DFT results

[DFT (PBE)] ScGa3C3 in P63/mmc: volume = 12.3 Å³/atom